Simulation summary

DFT (r2SCAN) gives CuInTiS4 in Imma an energy of formation of -1.0 eV per atom.
DFT (r2SCAN) gives YCoSi₂ in P6₃/mmc an energy of formation of -0.8 eV per atom.
DFT (r2SCAN) predicts that LiZr₂N₃ in Immm has an energy of formation of -1.7 eV per atom.
DFT (r2SCAN) gives Ga₂SeS in R3m an energy of formation of -0.7 eV per atom.
DFT (r2SCAN) predicts that La₃InO₆ in R3 has an energy of formation of -3.1 eV per atom.
DFT (r2SCAN) gives CuTcO₄ in P2₁/c an energy of formation of -1.2 eV per atom.
r2SCAN+rVV10 predicts that Li₂PbHgTe₄ in I-42m has an energy of formation of -0.5 eV per atom.
DFT (r2SCAN) predicts that Be3B7N7Te3 in P-3 has an energy of formation of -1.1 eV per atom.
r2SCAN+rVV10 predicts that Hg₄CdSe₅ in I-4m2 has an energy of formation of -0.3 eV per atom.
DFT (r2SCAN) gives NiGe₆₄ in R-3m an energy of formation of 0.0 eV per atom.
DFT (r2SCAN) gives lutetium arsenate in Cmcm an energy of formation of -2.5 eV per atom.
DFT (r2SCAN) gives ScTi₂O in P4/nmm an energy of formation of -1.6 eV per atom.
r2SCAN+rVV10 predicts that Mn₄(OH)₉F₇·H₂O in P1 has an energy of formation of -1.7 eV per atom.
DFT (r2SCAN) predicts that La₄IrCu₂Si₃HCl in P3m1 has an energy of formation of -1.0 eV per atom.
DFT (r2SCAN) predicts that Ru₇Cu in P-3m1 has an energy of formation of 0.0 eV per atom.
r2SCAN+rVV10 predicts that SrRh₂Bi₂ in P4/nmm has an energy of formation of -0.5 eV per atom.